Calculated properties

With HSE06, we obtain for Ba substituting for K in KCu4S3 (P4/mmm) (1 in 4) a near-Fermi-level density of states (DOS, window half-width ≈ 0.4 eV) of 0.294 states/eV per atom. Calculations on Co3SiGe3 (Cm) with r²SCAN (remark: doubtful: the cell and its end members may not have kept one structure) yield an enthalpy of mixing ΔH_mix from the C2/m end members Co3Ge4 and Co3Si4 of 4.425 meV/atom. With r²SCAN, we obtain for a (11-20) slab of trigonal BiPbCsCl6 (P312) (thickness t = 11.0 Å) an electron affinity (EA) of 3.62 eV. With GGA-PBEsol, we obtain for Ba3LaAg4 (P4/mmm) a near-Fermi-level density of states (DOS, window half-width ≈ 0.2 eV) of 0.936 states/eV per atom, a VRH shear modulus G of 14.14 GPa, a modulus of elasticity (Hill average) of 37.06 GPa, a c11 of 48.05 GPa, a c12 of 26.17 GPa and a c13 of 23.70 GPa. With r²SCAN, we obtain for orthorhombic Pd5Ir2Zn (Imma) an average volume per atom of 14.6 Å³/atom. Calculations on a (0001) slab of hexagonal Zn3Au3Ca (P6_3/m) (thickness t = 4.2 Å) with HSE06 (remark: doubtful: it includes the strain energy of another functional's geometry) yield a surface energy σ of 0.80 J m⁻². With r²SCAN, we obtain for V substituting for Mo in Ti3MoRuCo (P4mm) (1 in 4) a unit-cell parameter a of 3.053 Å, a c of 9.203 Å, an average bond length at the dopant site (8 nearest neighbors) of 2.684 Å and a ΔV/V (per-atom volumes) of -0.472 %. With optPBE-vdW, we obtain for cubic InPt7 (Fm-3m) a near-Fermi-level density of states (DOS, window half-width ≈ 0.4 eV) of 1.091 states/eV per atom. With GGA-PBEsol, we obtain for monoclinic BiCuSrS3 (P2_1/m) a calculated minimum direct band gap of 0.974 eV. Calculations on trigonal Mn3Cr2V4 (P-3m1) with HSEsol yield a near-Fermi-level density of states (DOS, window half-width ≈ 0.2 eV) of 0.383 states/eV per atom. Calculations on the (11-20) surface of YbPt2B (P6222) (8.9 Å film) with r²SCAN yield a vacuum work function of 3.89 eV. Calculations on a (110) slab of monoclinic In2Cs2As2O (C2/m) (thickness t = 12.1 Å) with HSE06 yield a calculated minimum direct band gap of 1.605 eV. Calculations on tetragonal CuPd2Mg (P4/mmm) with r²SCAN yield a near-Fermi-level density of states (DOS, window half-width ≈ 0.4 eV) of 0.260 states/eV per atom. Calculations on cubic NbFeBa2O6 (Fm-3m) with LDA (remark: not the ground state) yield a total magnetic moment per atom of 0.47 μB/atom. With OFR2, we obtain for monoclinic Sn3InAg (C2/m) (remark: doubtful: it includes the strain energy of another functional's geometry) a heat of formation of 0.11 eV/atom. With r²SCAN, we obtain for a (100) slab of orthorhombic Zr3Mg (Pmmn) (thickness t = 10.3 Å) a near-Fermi-level density of states (DOS, window half-width ≈ 0.2 eV) of 1.054 states/eV per atom. With GGA-PBEsol, we obtain for neutral beryllium on the arsenic site in orthorhombic BeGePAs (I2_12_12_1) (calculated in a cell of 64 atoms) (remark: doubtful: the moment doesn't fit the electron count, so bands are partly filled on this k-mesh) a net spin magnetisation per cell of 0.755 Bohr magnetons and a highest spin magnetic moment among all atomic sites of 0.127 Bohr magnetons. With rVV10, we obtain for an ultrathin sheet of monoclinic AgSeO3 (P2_1/m) (1-layer) a cleavage energy of 0.61 J m⁻². Calculations on monoclinic W6Si3C2N (P2) with PET-MAD-S 1.6 (machine-learned potential) yield a heat of formation of 0.02 eV/atom. Calculations on the (100) surface of MgTl2Cl4 (C2/m) (11.6 Å film) with HSE06 yield an IP of 6.96 eV. With SOGGA, we obtain for a (001) slab of tetragonal Ni4TiP2 (P4_2/mnm) (thickness t = 8.8 Å) a near-Fermi-level density of states (DOS, window half-width ≈ 0.2 eV) of 0.868 states/eV per atom. With r²SCAN, we obtain for a (110) slab of monoclinic Ca2Sr3Ba4 (C2/m) (thickness t = 12.5 Å) a mean NN distance of 4.060 Å, a separation of the film's two opposite outermost atomic planes of 11.68 Å and a separation of the closest pair of atoms of 3.888 Å. Calculations on tetragonal MoTi4N4 (I4/m) with HSE06 (remark: doubtful: it includes the strain energy of another functional's geometry) yield a heat of formation of -1.56 eV/atom. With HSEsol, we obtain for an ultrathin sheet of monoclinic Bi2SSeI2 (Pm) (2 ML) a calculated E_g of 2.01 eV.